Computed values

| compound | case | method | remark | result |
|---|---|---|---|---|
| GaMe3 adsorbed on bare Si0.5Ge0.5(100), with buckled dimers (p(2×2)) | coverage 0.82 per nm², reacted: split into GaC2H6 (on Ge) and CH3 (on Si), 1 Ga-C bond opened | r2SCAN+rVV10 | this method missed its lab check; one random arrangement of the alloy | reactive adsorption energy E_ads vs. gas-phase adsorbate (more negative = stronger binding) -2.60 eV |
| splitting of Co(CO)2* into co-products Co(CO)* and CO* on the (0001) face of cobalt | - | harmonic transition-state theory on rev-vdW-DF2 | this method missed its lab check on barriers | base-10 logarithm of the forward reaction rate constant in s⁻¹ at 200 °C 10.3; base-10 logarithm of the forward reaction rate constant in s⁻¹ at 300 °C 10.8; base-10 logarithm of the forward reaction rate constant in s⁻¹ at 400 °C 11.2; log₁₀(k_−1/s⁻¹), reverse step, per site with θ = 1 for each reacting adsorbate, T = 300 °C 11.6 |